Relaxed structures from a DFT study of these cases:
- Sc in place of one Al atom in the top plane of the Al-terminated Al3Ta(110) surface
- Sc in place of one Al atom 1.1 Å below the Al-terminated Al3Ta(110) surface
- Sc in place of one Al atom 4.0 Å below the Al-terminated Al3Ta(110) surface
- Sc in place of one Al atom 5.3 Å below the Al-terminated Al3Ta(110) surface

They can include metastable forms, forms that only their symmetry keeps from distorting, and reference structures, such as a clean host or a free molecule. Many lattices were held, and may come from another functional. Learned potentials proposed many of the starting structures, and made any amorphous part.

A slab (41 Al, 1 Sc and 12 Ta atoms), relaxed in rev-vdW-DF2 with the first 18 atoms held:
54
Lattice="8.5481 0 0 -4.2741 8.1571 0 0 0 24.4" pbc="T T F"
Al 2.137 1.359 5.5
Al 6.411 1.359 5.5
Al -2.137 4.079 5.5
Al 2.137 4.079 5.5
Al -2.137 6.798 5.5
Al 2.137 6.798 5.5
Ta 0 0 6.859
Al 4.274 0 6.859
Al 0 2.719 6.859
Ta 4.274 2.719 6.859
Ta 0 5.438 6.859
Al 4.274 5.438 6.859
Al 2.137 1.359 8.219
Al 6.411 1.359 8.219
Al -2.137 4.079 8.219
Al 2.137 4.079 8.219
Al -2.137 6.798 8.219
Al 2.137 6.798 8.219
Al 0.002 0.001 9.584
Ta 4.274 0 9.601
Ta -0.002 2.722 9.608
Al 4.281 2.721 9.592
Al -0.004 5.438 9.593
Ta 4.276 5.436 9.608
Al 2.134 1.362 10.938
Al 6.411 1.36 10.94
Al 2.138 4.079 10.944
Al -2.136 6.798 10.94
Al 2.14 6.796 10.938
Al -2.137 4.079 10.986
Ta 0 0.001 12.29
Al 4.275 0.001 12.302
Al -0.011 2.723 12.321
Ta 4.27 2.72 12.313
Ta 0.004 5.438 12.313
Al 4.288 5.435 12.322
Al 2.129 1.365 13.625
Al 6.415 1.359 13.641
Al 2.137 4.08 13.644
Al -2.14 6.8 13.641
Al 2.145 6.793 13.625
Al -2.137 4.079 13.789
Ta 4.274 0 15.002
Ta 0.006 2.717 15.031
Ta 4.268 5.441 15.032
Al 0 0 15.187
Al 4.323 2.712 15.205
Al -0.046 5.446 15.202
Al 6.444 1.301 16.285
Al 2.147 1.361 16.256
Al 2.138 4.078 16.288
Al 2.128 6.797 16.256
Al -2.17 6.856 16.284
Sc -2.135 4.079 16.76

A slab (41 Al, 1 Sc and 12 Ta atoms), relaxed in rev-vdW-DF2 with the first 18 atoms held:
54
Lattice="8.5481 0 0 -4.2741 8.1571 0 0 0 24.4" pbc="T T F"
Al 2.137 1.359 5.5
Al 6.411 1.359 5.5
Al -2.137 4.079 5.5
Al 2.137 4.079 5.5
Al -2.137 6.798 5.5
Al 2.137 6.798 5.5
Ta 0 0 6.859
Al 4.274 0 6.859
Al 0 2.719 6.859
Ta 4.274 2.719 6.859
Ta 0 5.438 6.859
Al 4.274 5.438 6.859
Al 2.137 1.359 8.219
Al 6.411 1.359 8.219
Al -2.137 4.079 8.219
Al 2.137 4.079 8.219
Al -2.137 6.798 8.219
Al 2.137 6.798 8.219
Al 0.001 0 9.571
Ta 4.274 0 9.611
Ta 0 2.725 9.609
Al 4.275 2.717 9.593
Al 0.001 5.44 9.593
Ta 4.274 5.432 9.609
Al 2.141 1.364 10.945
Al 6.408 1.364 10.944
Al -2.137 4.078 10.946
Al 2.137 4.079 10.946
Al -2.134 6.794 10.945
Al 2.134 6.794 10.944
Ta 0 0 12.224
Al 4.275 0 12.333
Al 0.001 2.728 12.327
Ta 4.274 2.709 12.324
Ta 0 5.449 12.324
Al 4.275 5.429 12.327
Al 2.127 1.378 13.661
Al 6.422 1.379 13.661
Al -2.137 4.079 13.66
Al 2.137 4.079 13.66
Al -2.148 6.779 13.661
Al 2.148 6.779 13.66
Ta 4.274 0 15.04
Sc 0 0 15.135
Ta 0 2.819 15.051
Ta 4.274 5.338 15.051
Al 4.274 2.694 15.296
Al 0 5.464 15.296
Al 2.122 1.388 16.337
Al 6.426 1.388 16.337
Al -2.137 4.079 16.313
Al 2.137 4.079 16.313
Al -2.152 6.77 16.337
Al 2.152 6.769 16.337

A slab (41 Al, 1 Sc and 12 Ta atoms), relaxed in rev-vdW-DF2 with the first 18 atoms held:
54
Lattice="8.5481 0 0 -4.2741 8.1571 0 0 0 24.4" pbc="T T F"
Al 2.137 1.359 5.5
Al 6.411 1.359 5.5
Al -2.137 4.079 5.5
Al 2.137 4.079 5.5
Al -2.137 6.798 5.5
Al 2.137 6.798 5.5
Ta 0 0 6.859
Al 4.274 0 6.859
Al 0 2.719 6.859
Ta 4.274 2.719 6.859
Ta 0 5.438 6.859
Al 4.274 5.438 6.859
Al 2.137 1.359 8.219
Al 6.411 1.359 8.219
Al -2.137 4.079 8.219
Al 2.137 4.079 8.219
Al -2.137 6.798 8.219
Al 2.137 6.798 8.219
Ta 4.274 5.438 9.532
Al 0 0.002 9.601
Ta 0 2.73 9.618
Al 4.275 2.717 9.601
Al 0 5.438 9.6
Ta 0 8.146 9.618
Al 2.137 1.36 10.951
Al 6.411 1.36 10.951
Al 2.155 4.065 10.955
Al 6.393 4.065 10.955
Al -2.155 6.811 10.955
Al 2.155 6.811 10.955
Ta 0 0.098 12.328
Ta 4.274 2.621 12.328
Al 0.001 2.742 12.342
Ta 0 5.438 12.342
Al 0.001 8.134 12.342
Sc 4.274 5.438 12.376
Al 2.137 1.359 13.676
Al 6.411 1.36 13.676
Al 2.162 4.062 13.718
Al 6.386 4.062 13.718
Al -2.162 6.814 13.718
Al 2.162 6.814 13.718
Ta 4.274 -0.001 15.063
Ta 0 2.719 15.063
Al 0 5.438 15.247
Ta 4.274 5.438 15.242
Al 0 0 15.266
Al 4.274 2.719 15.267
Al 2.137 1.359 16.327
Al 6.411 1.36 16.328
Al -2.116 4.069 16.38
Al 2.116 4.069 16.38
Al -2.116 6.807 16.38
Al 2.116 6.807 16.38

A slab (41 Al, 1 Sc and 12 Ta atoms), relaxed in rev-vdW-DF2 with the first 18 atoms held:
54
Lattice="8.5481 0 0 -4.2741 8.1571 0 0 0 24.4" pbc="T T F"
Al 2.137 1.359 5.5
Al 6.411 1.359 5.5
Al -2.137 4.079 5.5
Al 2.137 4.079 5.5
Al -2.137 6.798 5.5
Al 2.137 6.798 5.5
Ta 0 0 6.859
Al 4.274 0 6.859
Al 0 2.719 6.859
Ta 4.274 2.719 6.859
Ta 0 5.438 6.859
Al 4.274 5.438 6.859
Al 2.137 1.359 8.219
Al 6.411 1.359 8.219
Al -2.137 4.079 8.219
Al 2.137 4.079 8.219
Al -2.137 6.798 8.219
Al 2.137 6.798 8.219
Al 0 0 9.599
Ta 4.274 0 9.611
Ta -0.016 2.703 9.609
Al 4.277 2.723 9.61
Al -0.002 5.434 9.61
Ta 4.29 5.454 9.609
Al 2.136 1.307 10.954
Al 6.41 1.371 10.963
Al -2.137 4.079 10.961
Sc 2.137 4.078 11.004
Al -2.136 6.786 10.963
Al 2.138 6.85 10.954
Ta 0 0 12.343
Al 4.275 0 12.345
Al -0.02 2.722 12.348
Al 4.295 5.435 12.348
Ta 4.291 2.704 12.36
Ta -0.016 5.453 12.359
Al 2.123 1.374 13.658
Al 6.401 1.355 13.68
Al -2.137 4.079 13.675
Al -2.127 6.802 13.68
Al 2.151 6.783 13.658
Al 2.137 4.079 13.764
Ta 4.274 0 15.065
Ta -0.015 2.714 15.08
Ta 4.289 5.443 15.08
Al 0 0 15.271
Al 4.269 2.722 15.292
Al 0.005 5.436 15.292
Al 2.136 1.363 16.312
Al 6.406 1.354 16.323
Al -2.137 4.079 16.321
Al -2.132 6.803 16.322
Al 2.138 6.794 16.312
Al 2.137 4.079 16.371
